First-principles data

We ran LAK on alpha-cesium antimony chloride (space group P321, #150) (at a pressure of 2 GPa) and found that its orientationally averaged effective hole mass (harmonic average) is 0.952 m_e.
We ran PBE+D3(BJ) on trigonal ordered ZrSe1.5Te0.5 (space group P-3m1, #164) and found that its D_calc is 5.997 g cm⁻³, its average distance from each atom to its closest neighbor is 2.736 angstrom, its unit-cell parameter a is 3.761 angstrom and its average distance from the Zr site to its 6 nearest neighbors is 2.737 angstrom.
When tetragonal Ga3B2N5 (space group I-4m2, #119) (shear strain of +4.5% between the [001] and [110] directions) is calculated with GGA-PBEsol, the orientationally averaged effective hole mass (harmonic average) is 0.517 m_e, the strain energy per atom is 10.51 meV/atom and the tangential stress is 8.381 GPa.
We ran CHGNet 0.3.0 (machine-learned potential) on monoclinic Ag2PbO2 (silver plumbite) (space group C2/c, #15) (+3% equibiaxial strain in (001), other strain components zero) and found that its strain energy per atom is 6.944 meV/atom and its mean in-plane stress σ∥ (positive = tensile) is 1.826 GPa.
We ran GGA-PBEsol on monoclinic InGa2Al3P6 (space group Pm, #6) (+1.5% equibiaxial strain in (010), other strain components zero) and found that its average distance from each atom to its closest neighbor is 2.399 angstrom, its d_min(Ga–first shell) is 2.381 angstrom and its longest Ga bond length in the first coordination shell is 2.406 angstrom.
We ran GGA-PBEsol on trirutile-type magnesium tantalate ([001] axis strained uniaxially by +1.6%) (remark: doubtful) and found that its orientationally averaged effective hole mass (harmonic average) is 1.885 m_e.
We ran DFT-LDA on rhombohedral IrCo (space group R-3m, #166) and found that its atomic volume is 12.1 Å3/atom.
We ran GGA-PBE on orthorhombic K2SnBr3I3 (space group Fmm2, #42) (remark: doubtful) and found that its orientationally averaged effective hole mass (harmonic average) is 0.834 m_e.
When orthorhombic LaAlO3 (lanthanum aluminate) (space group Imma, #74) (shear strain of +1.12% between the [100] and [010] directions) is calculated with SevenNet-0 (machine-learned potential), the strain energy per atom is 0.248 meV/atom and the tangential stress is 0.739 GPa.
When orthorhombic Mn2PtNi5 (space group Cmmm, #65) is calculated with GGA-PBEsol, the unit-cell parameter a is 7.163 angstrom, the unit-cell parameter b is 7.192 angstrom, the unit cell dimension c is 3.559 angstrom, the D_calc is 10.84 g cm⁻³, the average distance from each atom to its closest neighbor is 2.488 angstrom and the d_min(Ni–first shell) is 2.459 angstrom.
We ran GGA-PBE on trigonal LaLuO2S (space group P3m1, #156) (remark: doubtful) and found that its unit cell dimension c is 8.058 angstrom and its d_min(O–first shell) is 1.968 angstrom.
When rhombohedral ordered Sc0.6Al0.4N (space group R-3m, #166) is calculated with r²SCANh, the calculated band gap is 1.50 eV.
When orthorhombic Sc5In2N7 (space group Immm, #71) (Immm ordering, 29% unlike pairs) is calculated with DFT-LDA, the calculated band gap is 0.56 eV.
We ran GGA-PBEsol on W3Mo5 (space group C2) and found that its calculated band gap is 0.00 eV.
We ran MACE-MPA-0 (machine-learned potential) on monoclinic Mg3Zn5S4Se4 (space group Pm, #6) (uniaxial ε_[010] = +1.5%, ε⊥ = 0) and found that its strain energy per atom is 1.438 meV/atom and its σ_uniaxial (tensile > 0) is 1.306 GPa.
We ran rVV10 on trigonal CoAl2 (space group P-3m1, #164) and found that its atomic volume is 13.7 Å3/atom.
We ran rev-vdW-DF2 on monoclinic InLiO (space group C2/m, #12) (at a pressure of 2 GPa) and found that its atomic volume is 16.4 Å3/atom.
We ran GGA-PBEsol on trigonal ordered In0.5Ga0.5Sb (space group P3m1, #156) and found that its atomic volume is 31.6 Å3/atom.
When VSe2 (space group R3m) is calculated with PBE+D3(BJ), the D_calc is 6.086 g cm⁻³, the average distance from each atom to its closest neighbor is 2.477 angstrom, the unit-cell parameter a is 3.297 angstrom, the unit cell dimension c is 18.16 angstrom and the average distance from the V site to its 6 nearest neighbors is 2.478 angstrom.
When BiGaO3 (space group P63/mmc) is calculated with SevenNet-l3i5 (machine-learned potential), the stiffness matrix element C44 is 81.48 GPa, the isotropic Poisson ratio (VRH) is 0.363, the longitudinal wave velocity of the polycrystalline aggregate is 5.161 km/s, the S-wave velocity of the polycrystalline material is 2.392 km/s and the θD^el is 333.8 K.
When tetragonal NbN (niobium nitride) (space group I4_1md, #109) is calculated with GGA-PBEsol (remark: doubtful: the gap is so narrow that the bands may be inverted), the effective mass of electrons is 0.46 m_e.
We ran r²SCAN on SiSn (space group P63mc) and found that its ΔE relative to P3m1 is -14.76 meV/atom.
When cubic NiCu2Al (space group F-43m, #216) (at a pressure of 1.5 GPa) is calculated with PET-MAD-S 1.6 (machine-learned potential), the lowest Γ-point phonon frequency excluding acoustic modes (imaginary reported as negative) is 179.2 cm⁻¹.
When a two-dimensional (2D) nanosheet of BN (boron nitride) is calculated with GGA-PBE, the E_vac − E_CBM is 1.19 eV.
We ran DFT-LDA on CuZnO2 (space group P3m1) and found that its density of states within about 0.2 eV of the Fermi energy is 0.609 states/eV per atom and its mean Fermi velocity ⟨vF⟩ is 2.345 10⁵ m/s.
When orthorhombic Ba2SbVO6 (space group Amm2, #38) is calculated with GGA-PBE (remark: doubtful), the effective mass of electrons is 3.30 m_e.
When Ru2Co2Cu3Al7 (space group P4mm) is calculated with r²SCAN, the magnetic moment per atom is 0.04 μB per atom.
When a sheet of WMoS4 (+1% uniaxial strain in its plane, at right angles to a shortest lattice vector) is calculated with GGA-PBE, the effective mass of electrons is 0.38 m_e.
When monoclinic ordered W0.25Mo0.75O3 (space group Pm, #6) (biaxial ε∥ = -1%, (001) plane) is calculated with rev-vdW-DF2, the calculated min. direct gap is 2.084 eV.
When a two-dimensional (2D) nanosheet of SnAsSe3 is calculated with r²SCAN, the E_vac − E_CBM is 4.48 eV.
We ran GGA-PBEsol on Ag2TaNbO6 (space group R3) (-2% biaxial strain in the (0001) plane) and found that its unit-cell parameter a is 5.366 angstrom, its unit cell dimension c is 14.15 angstrom, its D_calc is 8.270 g cm⁻³, its average distance from each atom to its closest neighbor is 2.020 angstrom, its d_min(Ta–first shell) is 1.955 angstrom and its longest Ta bond length in the first coordination shell is 2.022 angstrom.
When L12 PdAu3 (space group Pm-3m, #221) is calculated with r²SCAN, the calculated band gap is 0.00 eV.